According to r²SCAN+SOC, HfTi2 (space group P6/mmm) (on the lattice of HfZr2) has a calculated Eg of 0.00 eV.
According to HSE12s, YCo2B2 (space group Fddd) has a DOS near EF (about ±0.2 eV) of 0.305 states/eV per atom.
According to DFT-PBEsol, In2PSb (space group C2/m) (remark: without LO-TO splitting) has a maximum zone-center phonon frequency (no LO-TO splitting) of 184 1/cm.
According to DFT-PBEsol, ZrTi2Pt3Si3 (space group P3m1) has a softest optical mode frequency at q = 0 (negative if unstable) of 74.44 1/cm.
At the DFT-r2SCAN level, Hg7S3Te4 (space group Imm2) shows an atomic volume of 31.1 Å^3/atom.
According to r²SCAN+rVV10, BeS (space group P63/mmc) has an E_form of -0.73 eV per atom. When BeS (zincblende, F-43m) is measured, the formation enthalpy is -56 kcal/mol (298.15 K, solution calorimetry).
According to DFT-r2SCAN, Li2ThGeSe3S (space group Pm) has an E_form of -1.35 eV per atom.
At the r²SCAN+D3(BJ) level, Ba2Ga2TaNbO10 (space group P-1) shows an electron effective mass of 1.01 mₑ.
At the N12 level, Cu2In3 (space group P-3m1) shows a DOS near EF (about ±0.2 eV) of 0.399 states/eV per atom.
According to DFT-r2SCAN, NaLaRuH6 (space group F-43m) has a mh* (harmonic average over directions) of 3.123 mₑ.
According to DFT-PBEsol, Ba2Lu2Ag2SeS5 (space group Cm) has a calculated Eg of 0.85 eV.
At the TM level, V2Ir3Mg (space group P4/mmm) shows an E_form of -0.44 eV per atom.
According to rVV10, Ge2PtSe3S3 (space group Cm) (remark: doubtful: the gap is so narrow that the bands may be inverted) has an electron effective mass of 0.40 mₑ.
According to DFT-PBEsol, MgSnS2 (space group P3m1) has an elastic Debye temperature θD of 250.2 K.
At the PET-OMat-S (machine-learned potential) level, MgTaCo2 (space group P4/mmm) (-0.8% biaxial strain in the (001) plane) (remark: without LO-TO splitting) shows a maximum zone-center phonon frequency (no LO-TO splitting) of 285 1/cm.
According to DFT-PBEsol, Al2PSb (space group R3m) (at 4 GPa) (remark: without LO-TO splitting) has a maximum zone-center phonon frequency (no LO-TO splitting) of 446 1/cm.